First-principles data

We ran r²SCAN on heavily As-doped 4H-SiC (P6_3mc) with 2.08% substitution on the C sublattice (1.0×10²¹ cm⁻³) (dopants: neutral and periodic, site: hexagonal, neighbors: 4 Si, lattice: undoped r2SCAN, site symmetry: 3m, SOC: off) (remark: the same calculation in HSE06 missed its lab check; another form is close in energy, and other methods may prefer it) and found that its optical effective mass (undoped host with as many electrons in rigid bands) is 0.430 m_e and its unscreened plasma energy (undoped host with as many electrons in rigid bands) is 1.80 eV.
When the reaction Hf(NMe2)4 → HfC8H24N4(H)* (in which the surface's O-H bond parts, with what it took from the surface in brackets; Hf(NMe2)4 = tetrakis(dimethylamido)hafnium) at a full inhibitor layer of methanethiol (bound by MeSH + OH* → CH3S* + H2O; 3.3 per nm²), less one molecule per cell, on amorphous HfO2 with 6.7 OH per nm² (1.19 nm² cell) is calculated with optB88-vdW//r2SCAN+rVV10 (remark: not checked against measurements; one patch of a glass that a learned potential made), the reaction energy (from the separated reactants to the adsorbed products) is -2.05 eV.
When the reaction Mo(O2CH)3(g) + e⁻ → Mo(O2CH)2⁺(g) + O2CH(g) + 2e⁻ is calculated with B2GP-PLYP-D3(BJ)//ωB97X-D3(BJ) (remark: not checked against measurements), the thermochemical threshold energy at 0 K is 12.23 eV.
We ran rev-vdW-DF2 on outward diffusion of N at the Rh(100) surface (1.7 N atoms/nm², from its most stable site 2.15 to 4.3 Å deep to that up to 2.15 Å deep) and found that its overall barrier (without zero-point energy) is 1.40 eV, its zero-point correction to the barrier is 0 eV and its rate prefactor (300 °C) is 5.7e+12 s⁻¹.
When an interstitial O atom (O_i) in β-silicon nitride in P63/m (spin-polarized, total moment 1 μB at charge state -1 and 0 μB at charge state -2) is calculated with HISS (remark: one charge is never the lowest (negative U)), the mass-weighted displacement ΔQ between the charge states (-1/-2) is 6.70 amu^½ Å and the largest displacement of an atom between the charge states (-1/-2) is 0.85 Å.
We ran PBEsol ΔSCF on r2SCAN+rVV10 geometries on a surface Al atom (bonded to 6 Ru and 3 Al, and to Ru of the adsorbate; 0.1 Å above the adsorbate-free surface's top heavy atom) beside intact adsorbed Ru(EtCp)2 on clean RuAl(110) (adsorbate coverage of 1.00 per nm²) (remark: its lab check passed, but had no case like this; partly dissociated, with a bond stretched by over 18%; at best metastable, as a reacted form is lower) and found that its core-level Al 2p3/2 binding-energy shift (relative to the substrate's own line) is 0.30 eV.
When a 6-atom Cu cluster on bare wurtzite ZnO(10-10) (unreacted with the surface) is calculated with r2SCAN+rVV10 (remark: this method missed its lab check), the energy of the heaped or upright form less the flat-lying form is 0.21 eV.
We ran r2SCAN+rVV10 on SiHCl3 adsorbed on Si0.5Ge0.5(100)-(2×1), with one H on each dimer atom (coverage 0.82 per nm², intact) (remark: one random arrangement of the alloy) and found that its deformation energy of the surface is 0.01 eV, its deformation energy of the adsorbate is 0.00 eV, its interaction energy of the deformed adsorbate and surface is -0.32 eV, its nonlocal dispersion term of the adsorption energy is -0.25 eV, its zero-point energy change on adsorption is 0.01 eV and its highest harmonic wavenumber of the adsorbate is 2276 cm-1.
When gaseous [Zr(OH)4]2 is calculated with PBE0-D3(BJ), the shortest Zr-O distance (centre to ligand) is 1.935 Å, the longest Zr-O distance (centre to ligand) is 2.176 Å, the intrinsic atomic orbital charge on the central Zr is 1.70 e, the Bader charge on the central Zr is 2.72 e and the distance between the two central atoms is 3.589 Å.
When an In atom (neighbours O at 2.07, 2.08, 2.14, 2.15 and 2.17 Å; nearest metal Zn at 2.94 Å; 4.42 Å from the defect) at an O vacancy (charge +1; the missing O was bonded to 1 In and 3 Zn; nearest metals Zn at 1.9 Å, Zn at 2.5 Å, In at 2.5 Å, Zn at 2.7 Å and Zn at 3.0 Å) in amorphous In-Zn mixed oxide with a molar In-to-Zn ratio of 1:2 is calculated with HSE06 on r2SCAN geometries (remark: a learned potential made the glass; this form is never the stable one in HSE06), the net s spin on the atom (in its PAW sphere) is 0.000 electrons, the net p spin on the atom (in its PAW sphere) is -0.001 electrons and the net d spin on the atom (in its PAW sphere) is 0.001 electrons.
When wurtzite-phase AlN in which phosphorus occupies 4.17% of the anion positions (σ = 0, Al48P2N46 supercell) is calculated with r²SCAN, the longitudinal sound speed along c at open circuit is 11.07 km/s.
When the As-F pair (As_Si–F_O) in alpha-quartz silica in P3221 (minimum-energy configuration at every charge state) is calculated with HSE (remark: the pair may not be bound; not checked against measurements), the lowest principal value of the elastic dipole (positive if it expands the crystal) (charge +2, Fermi level at the valence band top) is -10.3 eV, the middle principal value of the elastic dipole (positive if it expands the crystal) (charge +2, Fermi level at the valence band top) is -2.6 eV and the highest principal value of the elastic dipole (positive if it expands the crystal) (charge +2, Fermi level at the valence band top) is 0.3 eV.
When a C atom (in C2H6Al; bonded to 3 H and Al, and to Al of the surface) of reacted AlMe2Cl (split into C2H6Al (on Al and F) and Cl (on Al)) on F/AlN(0001) at θ = 0.75 F per surface Al (adsorbate coverage of 1.00 per nm²) is calculated with r2SCAN ΔSCF on r2SCAN+rVV10 geometries (remark: not checked against measurements; the slab has an unscreened polarization field; other products may be lower), the core-level C 1s binding-energy shift (relative to C bonded to 3 H and Al in gaseous AlMe2Cl) is 0.49 eV, the initial-state part of the C 1s shift (relative to C bonded to 3 H and Al in gaseous AlMe2Cl) is 1.88 eV and the final-state (screening) part of the C 1s shift (relative to C bonded to 3 H and Al in gaseous AlMe2Cl) is -1.39 eV.
When the second transition state in the aqueous cleavage of the Si-H bond of SiH(SiH3)2-H (a cluster model of silicon) by F⁻ (2 further explicit waters, etchant at 1 mol/L, associative path; at this point: Si-H breaks and H transfer) is calculated with B3LYP-D4/C-PCM, the Si-H distance (bond to the leaving group) is 2.264 Å and the magnitude of the imaginary frequency is 183 cm-1.
When the etch step HF(g) → F (on 1 Ga) + H (on 1 As) (HF splitting its H-F bond, starting over Ga and As) on clean GaAs(110) surface (1.35 nm² surface cell) is calculated with transition-state theory on HSE06-D3(BJ)//r2SCAN+rVV10 (remark: not checked against measurements), the log10 of the rate of crossing the barrier in s⁻¹ (from the gas at 1 Torr, per free site, 250 °C) is 4.1, the log10 of the rate of crossing the barrier in s⁻¹ (from the gas at 1 Torr, per free site, 600 °C) is 3.6, the log10 of the rate constant of crossing the barrier in s⁻¹ (from the adsorbed state, 25 °C) is 7.1, the log10 of the rate constant of crossing the barrier in s⁻¹ (from the adsorbed state, 250 °C) is 9.3 and the log10 of the rate constant of crossing the barrier in s⁻¹ (from the adsorbed state, 600 °C) is 10.6.
We ran HSE on an Y substitutional on Li (Y_Li) in ferroelectric lithium niobate and found that its distance from the Y atom to its nearest neighbour, O (charge +2) is 2.16 Å, its displacement of the Y atom from the lattice site (charge +2) is 0.31 Å, its distance from the Y atom to its nearest neighbour, O (charge +1) is 2.15 Å and its displacement of the Y atom from the lattice site (charge +1) is 0.26 Å.
When wurtzite Al0.67Sc0.33N alloyed with B at 16.7% of the cation sites (film orientation (0001), +3% biaxial strain, Al24Sc16B8N48 simulation cell, one quasi-random structure) is calculated with r²SCAN (remark: not checked against measurements), the longitudinal sound speed along c at open circuit is 8.08 km/s.
We ran RPBE//rev-vdW-DF2 on Co(CO)2* → Co(CO)* + CO* on Co/Si-terminated CoSi2(110) (remark: this method puts whole depositions too far uphill) and found that its reaction energy (each species adsorbed separately) is -1.32 eV.
We ran r2SCAN on HSE06 geometries on C on Al's site next to interstitial O in alpha-Al2O3 in R-3c (charge 0, spin 1/2, about C1 symmetry, nucleus: Al with 6 O at 1.80 to 2.02 Å, 1.86 Å from the atom with the most spin) (remark: this charge is never the stable one; the sign means little, as η is near 1) and found that its quadrupole coupling eQVzz/h of ²⁷Al is 7.51 MHz.
When [Zr(OH)2(H2O)6]²⁺ + C2H8O7P2 = [Zr(C2H6O7P2)(H2O)6]²⁺ + 2 H2O (aqueous) (ligand, in any protonation state: 1-hydroxyethane-1,1-diphosphonate) is calculated with ωB97M-V/C-PCM//B3LYP-D4 with no outer waters (remark: not checked against measurements, and ωB97M-V/SMD's mean absolute error on binding constants is 8.1 log units), the log10 of the equilibrium constant at 25 °C is 13.2.
We ran HSE06-D3//r2SCAN+rVV10 on HI/Si(100)-p(2×2), clean surface with buckled dimers (coverage 0.85 per nm², reacted: split into I (on Si) and H (on Si), 1 I-H bond opened) (remark: the same calculation in r2SCAN+rVV10 missed its lab check; other products may be lower) and found that its reactive adsorption energy from the gas (negative if exothermic) is -3.10 eV.
When the reaction MoOCl4* + Si* → MoOCl3* + SiCl* on Si-terminated Mo3Si(110) is calculated with RPBE//rev-vdW-DF2 (remark: this method puts whole depositions too far uphill), the reaction energy (each species adsorbed separately) is -0.32 eV.
We ran r²SCAN on an In atom (bonded to 5 O; 3.79 Å from the defect) at an O vacancy holding two H (charge 0; as one H on metal and a hydroxyl; the missing O was bonded to 3 In; nearest metals In at 2.0 Å, In at 2.1 Å, In at 2.3 Å, Zn at 3.0 Å and Zn at 3.2 Å) in amorphous-phase InGaZnO4 (remark: not checked against measurements; a learned potential made the glass; it may ionize in a larger cell; includes a lasting rearrangement of the glass; with the core hole its sign may differ) and found that its initial-state In 1s binding-energy shift (relative to its element's mean in the defect-free film) is 0.18 eV and its initial-state In 1s binding-energy shift (relative to the same atom without the defect) is 0.11 eV.
When the reaction H2O* + F* → HF* + OH* on Mo(110) precovered with 10.7 F per nm² (surface cell area 1.12 nm²) is calculated with optB88-vdW//rev-vdW-DF2 (remark: the same calculation in rev-vdW-DF2 missed its lab check on clean surfaces' barriers; the layer has a lower arrangement that the search missed; the layer rearranges into a higher form than its reference, and a lower one may exist), the energy of the transition state less that on the clean surface, both relative to the gas is 0.17 eV.
When an interstitial He atom (He_i) in carbon in Fd-3m (at the energy minimum of the migration path) is calculated with r²SCAN (remark: this method missed its lab check), the relaxation volume (charge 0) is 4.3 Å³.
When the reaction Mo(N(CH3)2)4* + H* → Mo(N(CH3)2)3* + HN(CH3)2* on Si-terminated tetragonal MoSi2(112) is calculated with rev-vdW-DF2 (remark: this method puts whole depositions too far uphill), the reaction energy (each species adsorbed separately) is -3.49 eV.
We ran r2SCAN+rVV10 with HSE06 band edges on an interstitial C atom (C_i) in GeAsSe in Pnna (under the most favourable growth conditions for the dopant, Δμ_C = 0 eV relative to the elemental phase) (remark: a lower state may be missing; an unsure finite-size correction; not checked against measurements) and found that its formation energy with Fermi level at valence band top (charge +4) is 3.25 eV.
We ran B2GP-PLYP-D3(BJ)//ωB97X-D3(BJ) on the gas-phase ion-pair formation e⁻ + Al(iPr)Cl → Al(iPr)⁺ + Cl⁻ + e⁻ (remark: not checked against measurements) and found that its thermochemical threshold energy at 0 K is 7.31 eV.
When the 180° DW on (11-20) in wurtzite-type AgI (armchair-type inversion domain boundary (IDB)) is calculated with r²SCAN (remark: not checked against measurements), the wall energy is 26.4 mJ/m², the barrier for the whole wall to move one step is 33.4 mJ/m² and the change in polarization across the wall is 42.5 μC/cm².
When the etch reaction 1/2 Cr2O3(s) + 3 Hacac(g) → Cr(acac)3(g) + 1.5 H2O(g) of Cr2O3(s) in R-3c is calculated with RPBE//r2SCAN+rVV10 (remark: only r2SCAN+rVV10 has a lab check's verdict), the overall reaction energy per atom removed is -0.52 eV.
When heavily arsenic-doped 3C-SiC (F-43m) with 1.56% silicon-site substitution (7.6×10²⁰ cm⁻³) (non-SOC calculation, ordered array of neutral impurities, host at its undoped r2SCAN lattice constants) is calculated with HSE06 on r2SCAN geometries (remark: this method missed its lab check), the Fermi level above the valence band edge is 2.618 eV, the optical effective mass of the electrons is 0.334 m_e and the unscreened plasma energy is 1.77 eV.
When AlN (wurtzite), In content 8.33% of all cation sites, In in alternate (0001) layers only (σ = 0, Al44In4N48 supercell) is calculated with r²SCAN (remark: the same calculation in HSE06 missed its lab check), the calculated band gap (counting any defect levels) is 3.95 eV.